Simulation summary

With LDA, we obtain for AuZn2 (Fm-3m) (remark: doubtful: it includes the strain energy of another functional's geometry) an enthalpy of formation of 0.09 eV per atom.